Computed values

With r²SCAN, we obtain for Cr$_{3}$B$_{4}$ (Immm) a density of states N(E) averaged over approximately E$_{F}$ ± 0.2 eV of 0.589 states/eV per atom.

With GGA-PBEsol, we obtain for the (10-10) surface of Zr2VN3 (P-3m1) (10.9 Å film) (remark: doubtful) a density of states N(E) averaged over approximately E$_{F}$ ± 0.2 eV of 0.466 states/eV per atom.

With rev-vdW-DF2, we obtain for a 2D sheet of 3R-NbS$_{2}$ (3L) a density of states N(E) averaged over approximately E$_{F}$ ± 0.2 eV of 0.884 states/eV per atom.

Calculations on the (100) face of TiTaAl$_{4}$ (P2/m) (thickness t = 6.0 Å) with GGA-PBE yield a density of states N(E) averaged over approximately E$_{F}$ ± 0.2 eV of 0.559 states/eV per atom.

With GGA-PBE, we obtain for the (11$\bar{2}$0) face of TiAl (P$\bar{6}$m2) (thickness t = 5.7 Å) a density of states N(E) averaged over approximately E$_{F}$ ± 0.2 eV of 0.656 states/eV per atom.

With GGA-PBE, we obtain for the (11$\bar{2}$0) face of MnFe$_{2}$Co (P3m1) (thickness t = 7.3 Å) (remark: doubtful) a density of states N(E) averaged over approximately E$_{F}$ ± 0.2 eV of 2.070 states/eV per atom.

With LDA, we obtain for the (100) face of NiZnAl$_{4}$ (I422) (thickness t = 12.1 Å) a density of states N(E) averaged over approximately E$_{F}$ ± 0.2 eV of 0.442 states/eV per atom.

With GGA-PBE, we obtain for NbC (P63/mmc) a density of states N(E) averaged over approximately E$_{F}$ ± 0.2 eV of 0.464 states/eV per atom and an average v$_{F}$ of 5.802 10⁵ m/s.